Within DFT-r2SCAN, a TiSb2(101) slab (space group I4/mcm, tetragonal) (t_film = 4.3 Å) is found to have a density of states N(E) averaged over approximately EF ± 0.2 eV of 0.918 states/eV per atom.
Within WC, a C11b MoSi2(001) slab (t_film = 3.9 Å) is found to have a density of states N(E) averaged over approximately EF ± 0.2 eV of 1.145 states/eV per atom.
a Ga3Li(111) slab (space group Pm-3m, cubic) (t_film = 7.0 Å) was studied in DFT-PBEsol (remark: doubtful), where its density of states N(E) averaged over approximately EF ± 0.2 eV equals 0.366 states/eV per atom.
Within optB86b-vdW, an Al3Pt2(0001) slab (space group P-3m1, trigonal) (t_film = 5.2 Å) is found to have a density of states N(E) averaged over approximately EF ± 0.2 eV of 0.318 states/eV per atom.
Within DFT-PBEsol, the (10-11) surface of Fe4Co (space group R-3m) (6.2 Å film) (remark: doubtful) is found to have a density of states N(E) averaged over approximately EF ± 0.2 eV of 2.246 states/eV per atom.
TaW6 (space group Fmmm) was studied in DFT-PBEsol, where its density of states N(E) averaged over approximately EF ± 0.2 eV equals 0.387 states/eV per atom, its G_VRH equals 142.4 GPa, its Hill-averaged Young's modulus equals 369.8 GPa, its Poisson's ratio (Voigt–Reuss–Hill average) equals 0.298, its polycrystalline longitudinal elastic wave velocity vl equals 5.089 km/s and its vt (polycrystal) equals 2.727 km/s.
Within DFT-PBEsol, a β-Co(111) slab (t_film = 15.9 Å) (remark: doubtful) is found to have a density of states N(E) averaged over approximately EF ± 0.2 eV of 2.267 states/eV per atom.
a NiIrSi2(100) slab (space group Pmn21, orthorhombic) (t_film = 7.0 Å) was studied in DFT (LDA), where its density of states N(E) averaged over approximately EF ± 0.2 eV equals 0.509 states/eV per atom.